Simulation summary

As measured, SnO2 (P42/mnm) has an electron affinity of 4.8 eV. A (010)-oriented surface of tin dioxide (Pbca) (9.7 Å thick film) was studied in DFT-r2SCAN, where its CBM depth below vacuum equals 6.30 eV.